Simulation summary

PbSnS₂ [R-3m, No. 166], In incorporated on the Sn sublattice, 1 in every 7 substituted; MS-PBEl (remark: doubtful: it includes the strain energy of another functional's geometry); substitutional energy 0.30 eV
α-WO₃ [P4/nmm, No. 129], Si incorporated on the W sublattice, 1 in every 8 substituted; r²SCAN; M_tot per cell 1.99 Bohr magnetons; maximum local spin moment 1.074 Bohr magnetons
TaRh₂Al, (110) thin film, thickness ~10 Å, Ga replacing the outermost Al atoms; PBEsol; vacuum work function 4.66 eV
CaYPd₄Al₂ [P-6m2, No. 187], (11-20) surface, slab thickness = 6.5 Å; r²SCAN; electronic DOS in a window of about ±0.2 eV centered on the Fermi energy 0.505 states/eV per atom